First-principles data

Crystal & Symmetry & Method & Result \\
\hline
SrPt$_{4}$Si$_{4}$ & I4/m, #87 & r²SCAN & ρλ figure of merit along the worst transport axis 37.3 ×10⁻¹⁶ Ω m² \\
CeAu4Cd2 & I4/mmm, #139 & r²SCAN & ρλ figure of merit along the worst transport axis 16.5 ×10⁻¹⁶ Ω m² \\
Ba$_{2}$PbOsO$_{6}$ & P$\bar{1}$, #2 & r²SCAN & ρλ figure of merit along the worst transport axis 100 ×10⁻¹⁶ Ω m²; current spin polarization 100 % \\
V$_{3}$GaCN & P$\bar{3}$m1, #164 & r²SCAN & ρλ figure of merit along the worst transport axis 82.0 ×10⁻¹⁶ Ω m² \\
MgNi$_{11}$ & C2/m, #12 & r²SCAN & ρλ figure of merit along the worst transport axis 9.02 ×10⁻¹⁶ Ω m²; current spin polarization 43 % \\
Ca$_{6}$MgAg$_{5}$ & P2/m, #10 & r²SCAN & ρλ figure of merit along the worst transport axis 12.4 ×10⁻¹⁶ Ω m² \\
Hf$_{4}$SiN$_{3}$ & P6$_{3}$/mmc, #194 & r²SCAN & ρλ figure of merit along the worst transport axis 13.3 ×10⁻¹⁶ Ω m² \\
Tl$_{5}$PaS$_{4}$ & C2/m, #12 & r2SCAN+rVV10 & ρλ figure of merit along the worst transport axis 180 ×10⁻¹⁶ Ω m² \\